Cs₂Rb₈Cr₁₁Te₁₆ (space group Cm)
functional: r²SCAN
enthalpy of formation: -0.73 eV/atom

Mg4CdS5 (space group I4/m)
functional: r²SCAN
average volume per atom: 18.2 A^3/atom